formula	space group	system	theory	result
wurtzite-derived ZnSiN2	-	neutral Si monovacancy, Si-rich limit	DFT-r2SCAN	unrelaxed E_form 12.26 eV; change in total magnetic moment 0.0 Bohr magnetons
SmNaTe2	#166	neutral Na monovacancy, Na-rich limit	r²SCAN+rVV10	unrelaxed E_form 2.92 eV
InTi2N	#194	neutral N monovacancy, N-rich limit	DFT-r2SCAN	unrelaxed E_form 4.88 eV; change in total magnetic moment 0.0 Bohr magnetons
Cu2AgPS4	#31	neutral S monovacancy, 2a site (0, 0.13, 0.59), S-rich conditions	DFT-r2SCAN	unrelaxed E_form 2.53 eV; change in total magnetic moment 0.0 Bohr magnetons
NiHfSi	#62	neutral Si monovacancy, Si-rich limit	DFT-r2SCAN	unrelaxed E_form 4.03 eV; change in total magnetic moment 0.0 Bohr magnetons
Fe2YbSi2	#139	neutral Fe monovacancy, Fe-rich limit	DFT-r2SCAN	unrelaxed E_form 1.90 eV; change in total magnetic moment -1.8 Bohr magnetons
Ca4Ru2O9	P21/c	neutral Ca vacancy, site 2a at 0 0 0, Ca-rich	DFT-r2SCAN	unrelaxed E_form 8.76 eV; change in total magnetic moment 0.0 Bohr magnetons
Ga2RuCa	#62	neutral Ru monovacancy, Ru-rich limit	DFT-r2SCAN	unrelaxed E_form 1.39 eV; change in total magnetic moment 0.0 Bohr magnetons
Zr3Cu4Si4	Immm	neutral Zr vacancy, site 4j at 0.5 0 0.37, Zr-rich	DFT-r2SCAN	unrelaxed E_form 2.91 eV; change in total magnetic moment 0.0 Bohr magnetons
CuBaTeF	#129	neutral Ba monovacancy, Ba-rich limit	DFT-r2SCAN	unrelaxed E_form 5.82 eV; change in total magnetic moment 0.0 Bohr magnetons
ZnS2	Pa-3	neutral Zn vacancy, Zn-rich	DFT-r2SCAN	unrelaxed E_form 2.65 eV; change in total magnetic moment 0.0 Bohr magnetons
WMg2CuO6	#14	neutral O monovacancy, 4e site (0.2, 0.71, 0.39), under O-rich conditions	DFT-r2SCAN	unrelaxed E_form 5.18 eV; change in total magnetic moment 0.0 Bohr magnetons